Cd₅NiO₆ (P31m)
functional: r2SCAN
E_form: -1.1 eV per atom

Pb₃STe₂ (P3̄m1)
functional: PBEsol
E_form: -0.4 eV per atom